{"compound": "Fe3Pd5(111) slab", "space_group": "Cmmm, no. 65", "method": "r2SCAN", "work function [eV]": 4.4}
{"compound": "Zr3O2(11-23) slab", "space_group": "R-3c, no. 167", "method": "PBEsol", "work function [eV]": 3.4}
{"compound": "In2Zr3Te6(001) slab", "space_group": "C2/m, no. 12", "method": "r2SCAN+rVV10", "work function [eV]": 3.4}
{"compound": "YHf2N3(0001) slab", "space_group": "P-3m1, no. 164", "method": "PBEsol", "work function [eV]": 3.5}
{"compound": "Co2Ir(001) slab", "space_group": "Cmcm, no. 63", "system": "NM calculation", "method": "r2SCAN+rVV10", "work function [eV]": 5.5}
{"compound": "SrPd2Zn2(102) slab", "space_group": "I4/mmm, no. 139", "method": "r2SCAN", "work function [eV]": 3.3}
{"compound": "CaAcIn", "space_group": "P63/mmc", "system": "(21-30) surface", "method": "r2SCAN", "work function [eV]": 3.1}
{"compound": "Ir2BeSi(110) slab", "space_group": "Fm-3m, no. 225", "method": "r2SCAN", "work function [eV]": 5.3}
{"compound": "Hf2CuSi4(061) slab", "space_group": "Cmcm, no. 63", "method": "r2SCAN", "work function [eV]": 4.6}
{"compound": "GdRhTe(210) slab", "space_group": "Pnma, no. 62", "method": "r2SCAN+rVV10", "work function [eV]": 3.4}
{"compound": "Y2BiO2(102) slab", "space_group": "I4/mmm, no. 139", "method": "r2SCAN", "work function [eV]": 3.6}
{"compound": "ordered Sc2Te2.5Se0.5(100) slab", "space_group": "C2/m, no. 12", "method": "r2SCAN+rVV10", "work function [eV]": 5.0}
{"compound": "CeMg2Si2-type BaPd2As2(103) slab", "method": "r2SCAN", "work function [eV]": 3.5}
{"compound": "Sb5Se8(100) slab", "space_group": "F-43m, no. 216", "method": "r2SCAN", "work function [eV]": 4.8}
{"compound": "anilite Cu7S4(011) slab", "method": "r2SCAN", "work function [eV]": 5.1}
{"compound": "TaPd12In3(101) slab", "space_group": "I4/mmm, no. 139", "method": "r2SCAN", "work function [eV]": 4.4}
{"compound": "BaPdTl(001) slab", "space_group": "Pbcm, no. 57", "method": "r2SCAN", "work function [eV]": 2.8}
{"compound": "V5GeSi2", "space_group": "I4/mcm", "system": "(111) surface", "method": "r2SCAN", "work function [eV]": 4.2}
{"compound": "Ta2NiP", "space_group": "P21/m", "system": "(100) surface, no spin", "method": "r2SCAN", "work function [eV]": 4.4}
{"compound": "Y5InTe4", "space_group": "I4/m", "system": "(110) surface", "method": "r2SCAN+rVV10", "work function [eV]": 2.9}
{"compound": "Y4Te3S2(201) slab", "space_group": "C2/m, no. 12", "method": "r2SCAN", "work function [eV]": 3.3}
{"compound": "Cu9Ag(015) slab", "space_group": "Pmmm, no. 47", "method": "r2SCAN", "work function [eV]": 4.8}
{"compound": "Zr2Se3(131) slab", "space_group": "C2/m, no. 12", "method": "r2SCAN", "work function [eV]": 3.9}
{"compound": "TaW2B4(110) slab", "space_group": "Immm, no. 71", "method": "r2SCAN", "work function [eV]": 4.5}
{"compound": "h-ZrRuAs(20-21) slab", "method": "r2SCAN+rVV10", "work function [eV]": 4.0}
{"compound": "Sb3TeSe2", "space_group": "P-3m1", "system": "(0001) surface", "method": "r2SCAN+D4", "work function [eV]": 4.4}
{"compound": "Ba2ZrO3(001) slab", "space_group": "Immm, no. 71", "method": "r2SCAN+rVV10", "work function [eV]": 2.1}
{"compound": "LiY4Zn3(116) slab", "space_group": "I4/mmm, no. 139", "method": "r2SCAN", "work function [eV]": 3.3}
{"compound": "Ba2Rh2Pb(20-1) slab", "space_group": "C2/c, no. 15", "method": "r2SCAN", "work function [eV]": 2.7}
{"compound": "LaSnO(130) slab", "space_group": "Cmcm, no. 63", "method": "r2SCAN", "work function [eV]": 3.0}
{"compound": "ScNb2Al4(112) slab", "space_group": "I4/mmm, no. 139", "method": "PBEsol", "work function [eV]": 4.1}
{"compound": "V5SiC2", "space_group": "Immm", "system": "(121) surface", "method": "r2SCAN", "work function [eV]": 4.1}